We ran r2SCAN on r2SCAN+rVV10 geometries on a surface O atom (bonded to H and Si, and to Y of the adsorbate; donating an H bond to Cl; 0.1 Å above the adsorbate-free surface's top heavy atom) beside the adsorbed product of the step Y-O-H* + HfCl4 → Y-O-HfCl3* + HCl (earlier: YCp3 binds at O-H and loses Cp as CpH, then H2O replaces the grafted group's Cp with OH, releasing CpH (twice)) on α-cristobalite SiO2(101) with 4.9 Q³ silanols/nm² (surface concentration Γ = 0.61 nm⁻²) (remark: one OH had gained or lost an atom beforehand, which the equation doesn't show; the product may have lower forms) and found that its Bader charge on O in the ground state is -1.48 e and its q_Bader(O) with the core hole (hole charge included) is -0.86 e.
When a Mo-on-Zr substitution in m-zirconia (charge +2, atom: O with 1 Mo at 1.83 Å and 2 Zr at 2.25 to 2.31 Å, 1.8 Å from the defect) is calculated with r2SCAN, the ground-state Bader charge of O is -1.09 e and the Δq_Bader(O) relative to the pristine bulk is 0.21 e.
When N on O's site next to a vacancy of O in InGaZnO4 in P2/m (Ga and Zn ordered in rows, charge +1, on the O site with 2 Ga at 1.88 to 2.15 Å and 2 Zn at 1.97 Å, atom: O with 2 Ga at 1.91 to 1.98 Å and 2 Zn at 2.06 to 2.12 Å, 2.5 Å from the defect) is calculated with r2SCAN, the ground-state Bader charge of O is -1.30 e and the Δq_Bader(O) relative to the pristine bulk is 0.00 e.
We ran r2SCAN on the F–N complex (F_{O}–N_{O}) in monoclinic hafnium oxide (0 charge state, on two oxygen sites, the first with 3 hafnium neighbors at 2.04–2.14 Å, the second with 4 at 2.14–2.25 Å) and found that its ⟨q_Bader⟩ over 3 O atoms at 3.1 Å from the defect centre is -1.30 e, its net Bader charge of one hafnium atom located 3.1 Å from the centre of the defect is 2.61 e, its net Bader charge of one oxygen atom located 3.3 Å from the centre of the defect is -1.35 e, its net Bader charge of one hafnium atom located 3.3 Å from the centre of the defect is 2.65 e, its net Bader charge of one oxygen atom located 3.5 Å from the centre of the defect is -1.30 e and its net Bader charge of one oxygen atom located 3.8 Å from the centre of the defect is -1.35 e.
We ran r2SCAN on r2SCAN+rVV10 geometries on an O atom (bonded to C, and to Si of the surface) of intact adsorbed HCOOH on bare CoSi2(111), ending in a Si-Co-Si trilayer (coverage 0.91 per nm²) (remark: at best metastable, as a reacted form is lower) and found that its Bader charge on O in the ground state is -1.34 e, its q_Bader(O) with the core hole (hole charge included) is -0.83 e and its adsorbate's uptake of Bader electrons in response to core ionisation (overstates the charge transfer) is 0.65.
When an O atom (in ClMoO2; bonded to Mo; one of 2 alike) of the adsorbed product of the step Si-H* + MoO2Cl2 → Si-MoO2Cl* + HCl on H–Si(110) (one Si–H bond per top-layer atom) (surface concentration Γ = 0.80 nm⁻²) is calculated with r2SCAN on r2SCAN+rVV10 geometries (remark: the product may have lower forms), the Bader charge on O in the ground state is -0.79 e.
When Bi on Ti's site in anatase TiO2 in I41/amd (charge +1, atom: O with 2 Ti at 1.93 to 2.01 Å and 1 Bi at 2.05 Å, 2.0 Å from the defect) is calculated with r2SCAN, the ground-state Bader charge of O is -1.16 e and the Δq_Bader(O) relative to the pristine bulk is 0.00 e.
We ran r2SCAN on interstitial Mo in alpha-Al2O3 in R-3c (charge 0) and found that its ⟨q_Bader⟩ over 6 O atoms at 2.2 Å from the defect centre is -1.65 e, its ⟨q_Bader⟩ over 2 Al atoms at 2.2 Å from the defect centre is 2.42 e, its ⟨q_Bader⟩ over 6 Al atoms at 2.8 Å from the defect centre is 2.51 e, its net Bader charge of one oxygen atom located 3.3 Å from the centre of the defect is -1.67 e, its ⟨q_Bader⟩ over 6 O atoms at 3.6 Å from the defect centre is -1.67 e and its ⟨q_Bader⟩ over 2 Al atoms at 4.7 Å from the defect centre is 2.50 e.